{"formula": "CdZn3S2Se2", "sg": "R3m", "case": "(11-20) in-plane biaxial strain of +2.4%", "xc": "DFT-PBEsol", "V/N [Å³ per atom]": 23}
{"formula": "Hf3TiO8", "sg": "P-4m2", "case": "lattice parameters set to Hf3ZrO8 values", "xc": "DFT-r2SCAN", "calculated band gap [eV]": 2.6}
{"formula": "Ge3BiGaTe6", "sg": "R3m", "case": "(0001) in-plane biaxial strain of -1.2%", "xc": "rev-vdW-DF2", "V/N [Å³ per atom]": 29}
{"formula": "Cd", "sg": "I4/mmm", "measured": "Cd (hcp, P63/mmc): density 8650 kg/m³ (293 K)", "xc": "DFT-PBEsol", "mass per unit volume [g/cm^3]": 8.727, "average nearest-neighbor distance ⟨dNN⟩ [Å]": 2.906, "a [Å]": 3.837, "c-axis length [Å]": 2.906, "average Cd-site bond length (8 nearest neighbors) [Å]": 3.035}
{"formula": "NaMg4LaSb4", "sg": "P2/m", "xc": "BLYP+D3", "me* [m₀]": 0.34}
{"formula": "Ge2Bi2Te5", "sg": "Cm", "case": "(001) in-plane biaxial strain of -0.8%", "xc": "PET-OMat-S (machine-learned potential)", "V/N [Å³ per atom]": 34}
{"formula": "LaKO2", "sg": "P63/mmc", "case": "on the lattice of SmKO2", "xc": "SCAN", "calculated min. direct gap [eV]": 2.096}
{"formula": "GeSiN2O", "sg": "Cc", "case": "(010) in-plane biaxial strain of +1.5%", "xc": "DFT-PBEsol", "maximum first-shell bond length around silicon [Å]": 1.743, "strain perpendicular to the (010) plane [%]": -0.706}
{"formula": "InGa3AlP5", "sg": "R3m", "case": "(0001) in-plane biaxial strain of +2.25%", "xc": "DFT-r2SCAN", "strain perpendicular to the (0001) plane [%]": -1.008}
{"formula": "MgSnN2", "sg": "P3m1", "xc": "PET-MAD-S 1.6 (machine-learned potential)", "lowest Γ-point phonon frequency excluding acoustic modes (imaginary reported as negative) [cm^-1]": 140.8}
{"formula": "Cs3IBr2", "sg": "P-6m2", "xc": "PBEsol+D3(BJ)", "C13 [GPa]": 11.46, "C33 [GPa]": 26.13, "C44 [GPa]": 10.62, "ν_VRH": 0.349, "longitudinal wave speed cL in a polycrystal [km/s]": 2.196, "transverse elastic wave velocity in the polycrystal [km/s]": 1.056}
{"formula": "InScSTe2", "case": "nanosheet, +1% equibiaxial in-plane strain", "xc": "LAK", "remark": "doubtful", "EA [eV]": 4.6}
{"formula": "SrTa4V2O16", "sg": "Amm2", "xc": "PBE+U", "a [Å]": 3.832, "unit cell dimension b [Å]": 10.23, "c-axis length [Å]": 14.78}
{"formula": "Al13Os4", "sg": "C2/m", "case": "+1.2% shear strain between [001] and [010]", "xc": "DFT-PBEsol", "density of states within about 0.4 eV of the Fermi energy [states/eV per atom]": 0.249, "E(ε) − E(0) [meV per atom]": 0.640, "τ_shear [GPa]": 1.126}
{"formula": "PtInAl", "sg": "F-43m", "xc": "PET-OMAD-S (machine-learned potential)", "longitudinal wave speed cL in a polycrystal [km/s]": 3.957, "transverse elastic wave velocity in the polycrystal [km/s]": 1.701, "Debye temperature from elastic constants [K]": 212.6}
{"formula": "MoSSe", "sg": "P-6m2", "case": "applied [11-20]–[1-100] shear of +2.25%", "xc": "HSE06@PBE", "calculated min. direct gap [eV]": 1.478}